Crystal  Symmetry  Functional  Computed smallest direct gap including spin–orbit coupling (SOC) [eV]
ZnCN3H6I3  P1, #1  r2SCAN+rVV10  2.93
RhSbSe  Pca2_1, #29  r2SCAN  1.07
TlSrTeBr  R3m, #160  r2SCAN+rVV10  2.17
PbO2  I4_1/amd, #141  r2SCAN  0.60
Hf3Au4Sn4  I-42m  r2SCAN  1.02
YNbCo2Sb2  Pmn2_1, #31  r2SCAN  1.12
Mg3SnTe4  P2/c, #13  r2SCAN+rVV10  1.31
RbLaHgSe3  Cmcm, #63  r2SCAN+rVV10  1.60
Au3NbSe4  P-43m, #215  r2SCAN+rVV10  0.88
Ag2Hf3OF12  R-3m, #166  r2SCAN  3.46
Au3SbS3  P2_1/c, #14  r2SCAN+rVV10  0.75
Hg2ZrS2  P-3m1, #164  r2SCAN+rVV10  0.37
Ba2ZnHfTe5  Cmc2_1, #36  r2SCAN+rVV10  0.30
BiPSe4  C2/c, #15  r2SCAN+rVV10  0.81
PtSiS  Pbca, #61  r2SCAN  1.66
CsCaGaTe3  Cmcm, #63  r2SCAN+rVV10  0.82
C2H10Cl2N2Pt  P4/mnc  r2SCAN+rVV10  0.73
TlCaScCl6  P-31c, #163  r2SCAN+rVV10  3.58
SrSc2Te4  Pnma  r2SCAN+rVV10  0.49
RaBAsO5  P3_121, #152  r2SCAN  4.49
C2H2CdIN3S  Pbcn, #60  r2SCAN+rVV10  3.68
Hg3GeS2F6  C2/m, #12  r2SCAN  3.48
Ag2CdSnBr6  R3, #146  r2SCAN+rVV10  2.61
AgSnSbTe3  P2_1/m, #11  r2SCAN+rVV10  0.61